DFT results

Task: estimate the r2SCAN+rVV10 result for pseudomorphic Ta on bare θ-TaN(0001), ending in Ta.
Answer: lower principal epitaxial strain with respect to its own bcc (110) (positive = tensile) -11.1 %, major principal misfit strain vs its own bcc (110) (positive = tensile) 8.9 % and epitaxial strain relative to fcc (111) at the same volume per atom (positive = tensile) -0.2 %

Q: What does r2SCAN+rVV10 give for Mo grown pseudomorphically on Os(0001)?
A: The lower principal epitaxial strain with respect to its own bcc (110) (positive = tensile) is -13.1 %, the major principal misfit strain vs its own bcc (110) (positive = tensile) is 6.4 % and the epitaxial strain relative to fcc (111) at the same volume per atom (positive = tensile) is -2.5 %.

Q: What does r2SCAN+rVV10 give for Co grown pseudomorphically on Ta(110)?
A: The lower principal misfit strain (positive if stretched) (against its own hcp (0001)) is 9.2 %, the higher principal misfit strain (positive if stretched) (against its own hcp (0001)) is 33.7 % and the ε_xx = ε_yy relative to bcc (110) at equal atomic volume (positive = tension) is 19.3 %.

Q: What does r2SCAN+rVV10 give for pseudomorphic Zn on V(110)?
A: The lower principal misfit strain (positive if stretched) (against its own hcp (0001)) is -6.4 %, the higher principal misfit strain (positive if stretched) (against its own hcp (0001)) is 14.7 % and the ε_xx = ε_yy relative to bcc (110) at equal atomic volume (positive = tension) is -2.5 %.

Task: estimate the r2SCAN+rVV10 result for pseudomorphic W on clean Ta-terminated θ-TaN(0001).
Answer: lower principal epitaxial strain with respect to its own bcc (110) (positive = tensile) -7.3 %, major principal misfit strain vs its own bcc (110) (positive = tensile) 13.5 % and epitaxial strain relative to fcc (111) at the same volume per atom (positive = tensile) 4.0 %